Calculated properties

PBEsol predicts that Si: the Si(001) surface with 2 B and 4 H added, structure 76dc1f has a net change in energy since the start of -0.49 eV.